formula	space group	case	method	remark	work function φ [eV]
tetragonal AlCo2U2(100)	P4/mbm	7.0 Å thick	LDA	-	3.33
tetragonal Pt3CaP(100)	I4mm	8.0 Å thick	rev-vdW-DF2	-	4.21
hexagonal Au5Ba(10-10)	P6/mmm	16.0 Å thick	PBEsol	-	4.53
hexagonal BaGeAs(11-20)	P-6m2	4.6 Å thick	HSE06	doubtful	3.03